DFT results

formula, space group, case, method, remark, result, measured
W2VN3, P-6, on the lattice of Ta2VN3, optB88-vdW, -, "near-Fermi-level density of states (DOS, window half-width ≈ 0.2 eV) 0.764 states/eV per atom", -
wurtzite AlN, -, -, GW (G0W0 from PBE), -, calculated bandgap energy 5.50 eV, band gap 6.28 eV
Pb2BiTaO6, "Amm2, no. 38", -, r2SCAN+rVV10, -, atomic volume 16.4 A^3/atom, -
InGaSe2, "I222, no. 23", -, rSCAN, -, calculated bandgap energy 0.23 eV, -
Zn2SSe, "R3m, no. 160", at a pressure of 1 GPa, Stillinger-Weber (force field), -, atomic volume 21.2 A^3/atom, -
Mn3O4, "Fdd2, no. 43", -0.8% [001] uniaxial strain, DFT-PBEsol, "doubtful: differences from other cells or methods may come from unequal k-meshes, smearings or other settings", maximum atom-resolved spin moment 3.550 μ_B, "unstrained Mn3O4 (hausmannite, I41/amd): ordered moment 3.25 μB (for Mn, 4.7 K, octahedral B' site)"
Zn2STe, P-4m2, -2.25% biaxial strain in the (110) plane, DFT-PBE, -, hole effective mass m_h* harmonically averaged over directions 0.231 mₑ; energy difference ΔE with respect to the unstrained lattice 6.038 meV/atom; mean in-plane stress σ_∥ (positive = tensile) -1.704 GPa, -
HfTiC2, "C2/m, no. 12", -, DFT-PBEsol, -, atomic volume 11.1 A^3/atom, -
SnO2, P3221, -, DFT-HSE06, -, calculated lowest direct bandgap 3.407 eV, SnO2 (P42/mnm): band gap 3.5 eV (approximate)
InGaSb2, "P3m1, no. 156", -, DFT (LDA), without LO-TO splitting, top zone-centre optical mode 211 cm⁻¹, -
orthorhombic ZnSiN2, "Pna21, no. 33", "uniaxial strain ∥ [010]: -3%, transverse dimensions constant", DFT-PBEsol, -, calculated bandgap energy 3.57 eV, -
In4Al2P5As, "Pmm2, no. 25", -, PET-MAD-S 1.6 (machine-learned potential), -, bulk modulus K 68 GPa, -
Zr2CSe, P63/mmc, on the lattice of Zr2CS, LDA (VWN), -, "near-Fermi-level density of states (DOS, window half-width ≈ 0.2 eV) 0.186 states/eV per atom", -
LaNaTi2O6, "P4/mmm, no. 123", -, r2SCAN+D3(BJ), -, atomic volume 11.6 A^3/atom, -
ZnVCrO4, "Imma, no. 74", -, DFT-PBEsol, -, magnetic moment 0.14 Bohr magnetons per atom, -
MgCd2ZnO4, "P3m1, no. 156", -, DFT (LDA), -, average electron effective mass 0.10 mₑ, -